{"compound": "Ga2Ti6C", "space_group": "Fm-3m, #225", "method": "hybrid DFT (HSE06)", "remark": "doubtful: it includes the strain energy of another functional's geometry", "E_f [eV atom⁻¹]": -0.5}
{"compound": "Cu3Au-type Ir3Ti", "method": "vdW-DF-C09", "remark": "doubtful: it includes the strain energy of another functional's geometry", "E_f [eV atom⁻¹]": -0.7}
{"compound": "Sn2Pt2NbSc", "space_group": "Pmn2_1, #31", "method": "OFR2", "remark": "doubtful: it includes the strain energy of another functional's geometry", "E_f [eV atom⁻¹]": -0.9}
{"compound": "In3MgCa3Sr", "space_group": "R3m, #160", "method": "DFT-PBEsol", "E_f [eV atom⁻¹]": -0.4}
{"compound": "V4GaGe", "space_group": "P4/mmm", "method": "DFT (r2SCAN)", "E_f [eV atom⁻¹]": -0.3}
{"compound": "full-Heusler Mn2TiGe", "space_group": "Fm-3m, #225", "method": "SevenNet-l3i5 (machine-learned potential)", "E_f [eV atom⁻¹]": -0.4}
{"compound": "ordered WTe1.5Se1.5", "space_group": "P-1, #2", "method": "hybrid DFT (HSE06)", "remark": "doubtful: it includes the strain energy of another functional's geometry", "E_f [eV atom⁻¹]": -0.1}
{"compound": "BiIn2SbO8", "space_group": "Immm, #71", "method": "DFT (r2SCAN)", "E_f [eV atom⁻¹]": -1.5}
{"compound": "InCo4O8", "space_group": "F-43m, #216", "method": "DFT (r2SCAN)", "E_f [eV atom⁻¹]": -1.3}
{"compound": "Lu2TlF7", "space_group": "Cmmm", "method": "r2SCAN+SOC", "remark": "doubtful: it includes the strain energy of another functional's geometry", "E_f [eV atom⁻¹]": -3.9}
{"compound": "Y8FeSb3Te3Se", "space_group": "R-3m", "method": "SevenNet-l3i5 (machine-learned potential)", "E_f [eV atom⁻¹]": -1.1}
{"compound": "SbH4Br", "space_group": "P4/nmm, #129", "method": "RPA@r2SCAN", "E_f [eV atom⁻¹]": 0.1}
{"compound": "FeCoTe4", "space_group": "P2/m", "method": "r2SCAN+rVV10", "E_f [eV atom⁻¹]": -0.1}
{"compound": "Zn3Ta2NbF18", "space_group": "Immm", "method": "PET-MAD-S 1.6 (machine-learned potential)", "E_f [eV atom⁻¹]": -2.9}
{"compound": "Au2SrBa4O8", "space_group": "I4/mmm, #139", "method": "DFT (r2SCAN)", "E_f [eV atom⁻¹]": -2.1}
{"compound": "ordered GeGaBiSe0.25S0.75", "space_group": "P3m1, #156", "method": "r2SCAN+D3(BJ)", "E_f [eV atom⁻¹]": -0.2}
{"compound": "CdPb4S2Te3", "space_group": "Cm, #8", "method": "PET-OMat-S (machine-learned potential)", "E_f [eV atom⁻¹]": -0.4}
{"compound": "Ni2MnRhSe8", "space_group": "C2/m, #12", "method": "r2SCAN+rVV10", "remark": "not the ground state", "E_f [eV atom⁻¹]": -0.4}
{"compound": "VOF", "space_group": "P4_12_12, #92", "method": "hybrid DFT (HSE06)", "E_f [eV atom⁻¹]": -3.0}
{"compound": "Ga3NaK2Te6", "space_group": "C2/m, #12", "method": "WC", "E_f [eV atom⁻¹]": -0.5}
{"compound": "HgTeSe2", "space_group": "C2/m, #12", "method": "PET-OMat-S (machine-learned potential)", "remark": "doubtful: it includes the strain energy of another functional's geometry", "E_f [eV atom⁻¹]": -0.1}
{"compound": "NbMo3N4", "space_group": "P3m1", "method": "DFT-PBEsol", "E_f [eV atom⁻¹]": -0.8}
{"compound": "Ni2Ir", "space_group": "I4/mmm, #139", "method": "MACE-MPA-0 (machine-learned potential)", "E_f [eV atom⁻¹]": 0.1}
{"compound": "V2Sc2AsP3O16", "space_group": "Cm, #8", "method": "DFT (r2SCAN)", "E_f [eV atom⁻¹]": -2.7}
{"compound": "Al3Co3Cu2Ta", "space_group": "Amm2, #38", "method": "DFT-PBEsol", "E_f [eV atom⁻¹]": -0.2}
{"compound": "InLiSe2", "space_group": "I4_1/amd, #141", "method": "MS-B86bl", "E_f [eV atom⁻¹]": -0.7}
{"compound": "K4Tl3CsS4", "space_group": "Pm, #6", "method": "hybrid DFT (HSE06)", "remark": "doubtful: it includes the strain energy of another functional's geometry", "E_f [eV atom⁻¹]": -0.8}
{"compound": "ordered Cd0.5Zn0.5Te0.75S0.25", "space_group": "Cm, #8", "method": "PBEsol+D3(BJ)", "remark": "doubtful: it includes the strain energy of another functional's geometry", "E_f [eV atom⁻¹]": -0.3}
{"compound": "Ge4SeTe3", "space_group": "P2/c", "method": "DFT (r2SCAN)", "E_f [eV atom⁻¹]": 0.0}
{"compound": "Ti2InS", "space_group": "R-3m", "method": "r2SCAN+SOC", "remark": "doubtful: it includes the strain energy of another functional's geometry", "E_f [eV atom⁻¹]": -0.9}
{"compound": "AlIn3S4", "space_group": "Pm", "method": "DFT (r2SCAN)", "remark": "doubtful: it relaxed to a cell whose proportions differ from the given one's by over 8%", "E_f [eV atom⁻¹]": -0.8}
{"compound": "Cu2NiRh", "space_group": "I-4m2, #119", "method": "hybrid DFT (HSE06)", "remark": "doubtful: it includes the strain energy of another functional's geometry", "E_f [eV atom⁻¹]": 0.0}